[r2SCAN on r2SCAN+rVV10 geometries] clean Si-Co-Si trilayer-terminated CoSi2(111), surface Si atom (bonded to 3 Co and 2 Si, and to F of the adsorbate; 0.1 Å below the adsorbate-free surface's top heavy atom) beside reacted MoF6 (split into F4Mo (on Co and Si) and 2 × F (on Si)), adsorbate coverage of 0.91 per nm² (remark: other products may be lower): net Bader charge of the silicon atom in the ground state = 1.10 e, QTAIM charge of Si in the presence of the core hole, including the hole's charge = 0.36 e
[harmonic transition-state theory on optB88-vdW//rev-vdW-DF2] reaction Ta(N(CH3)2)2(NH2)* → Ta(N(CH3)2)2(NH)* + H* on N-terminated ε-TaN(10-11) (remark: the same calculation in rev-vdW-DF2 missed its lab check on barriers): log10 of the rate constant of the forward reaction in s⁻¹ at 200 °C = 4.8, log10 of the rate constant of the forward reaction in s⁻¹ at 300 °C = 6.2, log10 of the rate constant of the forward reaction in s⁻¹ at 400 °C = 7.2, log10 of the reverse rate coefficient in s⁻¹ per surface site at 300 °C, for unit coverages of the reacting species = -9.3
[rev-vdW-DF2] Ge(100)-(2×1):H,OH (one of each per dimer, OH at the same end of every dimer in a row), band of the Ge-O stretch of OH bonded to Ge (2 modes per cell) at the reacting site before the step O-H* + HfCl4 → O-HfCl3* + HCl, cell covering 1.3 square nanometres: intensity-weighted ⟨ν̃_harm⟩ = 613 1/cm
[r2SCAN+rVV10] tetragonal (P42/nmc) Hf0.5Zr0.5O2 with Y on 6.25% of the cation sites, Sc on 6.25% of the cation sites and compensating vacancies on 3.12% of the O sites, stress-free, one quasi-random Hf14Zr14Y2Sc2O62 cell (remark: the tetragonal cell is distorted, and is tetragonal only on average): mean BEC of Y = 3.95 e, mean BEC of Hf = 5.22 e, mean BEC of Zr = 5.35 e, mean BEC of Sc = 3.95 e, mean BEC of O = -2.64 e
[harmonic transition-state theory on rev-vdW-DF2] loss of one H atom from adsorbed CH2CNH to the surface, forming CH2CN* and H*, on Al-terminated RuAl(100) (remark: this method missed its lab check on barriers): log10 of the rate constant of the forward reaction in s⁻¹ at 200 °C = -1.5, log10 of the rate constant of the forward reaction in s⁻¹ at 300 °C = 1.2, log10 of the rate constant of the forward reaction in s⁻¹ at 400 °C = 3.1, log10 of the reverse rate coefficient in s⁻¹ per surface site at 300 °C, for unit coverages of the reacting species = 1.0, common logarithm of the reaction probability per molecule striking the surface from the gas at 300 °C = 0.0
[harmonic transition-state theory on rev-vdW-DF2] reaction HCHO(a) → HCO(a) + H(a) on Al-terminated γ-TiAl(110) (remark: this method missed its lab check on barriers): log10 of the rate constant of the forward reaction in s⁻¹ at 200 °C = 6.5, log10 of the rate constant of the forward reaction in s⁻¹ at 300 °C = 7.7, log10 of the rate constant of the forward reaction in s⁻¹ at 400 °C = 8.5, log10 of the reverse rate coefficient in s⁻¹ per surface site at 300 °C, for unit coverages of the reacting species = 6.5, common logarithm of the reaction probability per molecule striking the surface from the gas at 300 °C = 0.0
[r2SCAN + Landauer transport] Cl-decorated Σ5(001) twist GB in fcc-Rh, substitutional at Rh site, 2.77 solute atoms/nm² (remark: this method missed its lab check on pure metals' clean boundaries; may not be converged): solute-induced increase in specific grain boundary resistance = 0.129 fΩ m², area-specific resistance = 0.527 fΩ m², R̄ = 55.6 %, Landauer conductance per unit cross-sectional area = 1.056 ×10¹⁵ S/m²
[HSE06 on r2SCAN geometries] a-InGaZnO (In:Ga:Zn = 1:1:2), H atom (neighbours Zn at 1.70 Å (which has 3 O), Zn at 1.86 Å (4 O); nearest O at 2.51 and 2.54 Å; H at 2.27 Å) with the most spin in its sphere at an O vacancy holding two H (charge +1; as two H on metals; the missing O was bonded to 1 Ga and 2 Zn; nearest metals Ga at 1.9 Å, Zn at 2.0 Å, Zn at 2.2 Å, Zn at 3.2 Å and Ga at 3.3 Å) (remark: a learned potential made the glass; the structure isn't a minimum in HSE06; this form is never the stable one in HSE06): s-projected atomic spin population (PAW sphere) = 0.222 electrons
[r2SCAN] non-crystalline In-Zn oxide of metal composition In:Zn = 1:3, 14 O atoms (those within 4 Å of the defect) at an O vacancy (charge +2; the missing O was bonded to 1 In and 3 Zn; nearest metals Zn at 2.0 Å, Zn at 2.3 Å, In at 2.6 Å, Zn at 2.7 Å and Zn at 3.3 Å) (remark: not checked against measurements; a learned potential made the glass; without the cell's charged background, about 0.2 eV higher per unit of positive charge): average O 1s XPS binding-energy shift (initial-state approximation, referenced to the same atoms without the defect) = 0.15 eV
[r2SCAN+rVV10] HfO2 in the polar orthorhombic Pca2_1 phase, film orientation (011), biaxial strain +1%, switching mode uniform, path via Pbcm with O through the cation planes: V‡ per cation site = 32.54 Å^3, calculated band gap (at the transition state) = 4.94 eV
[HSEsol] wurtzite BeO (P63mc), Li(Be), most stable geometry for each charge state (remark: not checked against measurements): trap level Et − Ev (0/+) = 0.06 eV, pressure dependence of the (+1/0) level above EV, d(ET − EV)/dP = -5 meV/GPa, rate of change with pressure of EC − ET for the (+1/0) level = 55 meV/GPa
[LAK on r2SCAN geometries] amorphous-phase Ga2O3, O atom (neighbours Ga at 1.79 Å (which has 4 O), Ga at 1.86 Å (3 O), Ga at 1.89 Å (4 O); 2.98 Å from the defect) at an O vacancy (charge +1; the missing O was bonded to 3 Ga; nearest metals Ga at 1.8 Å, Ga at 2.1 Å, Ga at 3.0 Å, Ga at 3.2 Å and Ga at 3.3 Å) (remark: a learned potential made the glass; this form is never the stable one in HSE06): s-projected atomic spin population (PAW sphere) = 0.005 electrons, p-orbital spin population in the atom's PAW sphere = 0.039 electrons